## rhombohedral TiH₂ (space group R-3m)
vdW-DF3-opt2 results
density: 3.89 g/cm^3
electronic DOS g(E_F): 0.493 per eV per atom
expt.: TiH2 (phase not stated): density 3.9 g/cm³ (285 K)

## tetragonal SnP
r2SCAN meta-GGA results
calculated VBM–CBM gap: 0.00 eV

## orthorhombic Sn₃SeS₂ (space group Pnma)
r2SCAN+rVV10 results
formation energy: -0.50 eV/atom

## orthorhombic MgTe₂ (space group Pbca)
HSEsol results
net spin moment: 0.00 μB per atom